DFT results

We ran r2SCAN on a suspended 1.32 nm diameter [100]-oriented nanowire of AlSc [Pm-3m] (24 atoms per repeat, as Al12Sc12) and found that its fractional coordination loss 1 − ⟨Z⟩/Z_bulk of the ideal cut (neighbors within 3.51 Å) is 22 % and its share of atoms with fewer nearest neighbours than in the bulk (ideal cut) is 67 %.
We ran DD-PBE0 on HSE06 geometries on Ag on a lattice site in cubic diamond (C) (charge +1, spin 1, about C3v symmetry) and found that its net unpaired spin on all silver atoms combined is 0.31 electrons and its net unpaired spin on all carbon atoms combined is 1.69 electrons.